Simulation summary

According to PBEsol, AuAgLi₆O₂ in No. 187 has a volume of 14.4 Å³/atom.

According to HSE06, HfTi2Hg3 in P4/mmm has a volume of 19.2 Å³/atom.

According to r2SCAN, Ti2Zn2Sn in Cmmm (on the lattice of Sc2Zn2Sn) has a mean distance to the nearest neighbour of 2.702 Å and a mean distance from the Ti site to its 13 nearest neighbours of 3.076 Å.

According to PBEsol+U+SOC, Fe₂SrO₆ in No. 162 (remark: not the ground state) has a net magnetic moment of 0.67 μB/atom.

At the PBEsol level, AgNi₅ in No. 123 shows a volume of 11.5 Å³/atom.

At the GAM level, WTi₃Zr₂C₆ in No. 123 shows a formation energy of -0.04 eV/atom.

At the SevenNet-l3i5 (machine-learned potential) level, CsScSe2 in R-3m shows a bulk modulus of 37 GPa.

At the r2SCAN level, Sc₂CS in No. 122 shows a density of 3.147 g/cm³, a mean distance to the nearest neighbour of 2.258 Å, a lattice constant a of 6.103 Å, a lattice constant c of 7.591 Å and a mean distance from the Sc site to its 2 nearest neighbours of 2.143 Å.

According to rSCAN, Sn₄Se₂STe in No. 65 (remark: doubtful: it includes the strain energy of another functional's geometry) has a formation energy of -0.36 eV/atom.

At the PBEsol level, AlNi₇ in No. 139 (ε_biax = -1.5% in the (100) plane) shows a lowest optical phonon at the zone centre (negative if imaginary) of 155.1 cm⁻¹.

At the PBEsol level, RbLi2F3 in I4/mmm (remark: doubtful) shows a hole mass (harmonic mean over directions) of 2.207 m_e.

At the MS-PBEl level, PbSnBa₂O₆ in No. 225 shows a formation energy of -1.90 eV/atom.